alpha-aluminum oxide [R-3c, no. 167], point defect Ge(Al), charge state -1 by DFT-r2SCAN (remark: such values missed their lab check, which had only other elements) → Al 2p initial-state CLS (binding-energy scale, perfect-crystal reference) of one atom at a distance of 2.8 Å from the defect centre -0.55 eV, initial-state E_B(defective) − E_B(pristine) for Al 2p, averaged over 3 atoms 2.9 Å from the defect center -0.44 eV, initial-state E_B(defective) − E_B(pristine) for Al 2p, averaged over 3 atoms 3.1 Å from the defect center -0.44 eV
wurtzite AlN [P63mc], interstitial C, charge +2 by DFT-r2SCAN (remark: such values missed their lab check, which had only other elements) → Al 2p initial-state CLS (binding-energy scale, perfect-crystal reference) of one atom at a distance of 1.9 Å from the defect centre 1.14 eV, Al 2p initial-state CLS (binding-energy scale, perfect-crystal reference) of one atom at a distance of 2.5 Å from the defect centre 1.63 eV, initial-state E_B(defective) − E_B(pristine) for Al 2p, averaged over 2 atoms 2.6 Å from the defect center 1.62 eV, Al 2p initial-state CLS (binding-energy scale, perfect-crystal reference) of one atom at a distance of 3.3 Å from the defect centre 0.82 eV